First-principles data

tetragonal Ga3Co4Fe in P4/mmm by PET-OMat-S (machine-learned potential) -> bulk modulus 173 GPa
rhombohedral Co3PdGeSi3 in R3, P = 20 GPa by HSE12 -> theoretical band gap 0.00 eV
AuIn2SnBi in P3m1, +1.5% biaxial strain in the (0001) plane by r2SCAN -> density of states within about 0.2 eV of the Fermi level 0.438 states/eV per atom, energy relative to the unstrained cell 2.132 meV/atom, mean in-plane stress, positive in tension 0.790 GPa
tetragonal PtNi4Ti5 in P4/mmm by r2SCAN -> density of states within about 0.2 eV of the Fermi level 1.178 states/eV per atom
monoclinic InLaCl6 in C2/c by rev-vdW-DF2 -> volume 30.3 Å³ per atom
rhombohedral KLi2AsI6 in R-3 by MACE-MPA-0 (machine-learned potential) -> volume 39.7 Å³ per atom
Zr3PtNiAgAl3 in P-6 by HSE06 -> elastic constant C33 180.4 GPa, elastic constant C44 96.83 GPa, Poisson's ratio (Hill average) 0.308, longitudinal speed of sound in a polycrystal 5.427 km/s, transverse speed of sound in a polycrystal 2.857 km/s, elastic Debye temperature 367.1 K
tetragonal La2Ba2O5 in P4/mmm, lattice fixed to that of Ba2Y2O5 by MS2 -> theoretical smallest direct gap 2.018 eV
TaPt2Se3Te3 in Cm, at 4 GPa by r2SCAN+D3(BJ) -> density of states within about 0.2 eV of the Fermi level 0.469 states/eV per atom
monoclinic MoNb2Te6 in C2/m by SCAN (remark: doubtful: it includes the strain energy of another functional's geometry) -> energy of formation -0.39 eV per atom
triclinic K2BaGeSSe3 in P1, lattice fixed to that of BaAg2GeSSe3 by r2SCANh -> theoretical smallest direct gap 2.489 eV
Pb2MgSTeSe in Cm by HSE06 -> theoretical band gap 0.85 eV
tetragonal ZrCa2S2Se2 in I4/mmm by PBEsol -> volume 25.1 Å³ per atom
rhombohedral Al7N2P2Sb3 in R3m by PET-OMat-S (machine-learned potential) -> energy of formation -0.21 eV per atom
cubic Zn4AuEr in F-43m by HSE06 -> theoretical band gap 0.00 eV
Sc3Ga2N5 in I-4m2 by HSE06 -> lattice constant a 3.334 Å, lattice constant c 23.72 Å, density 4.338 g/cm³, mean distance to the nearest neighbour 2.036 Å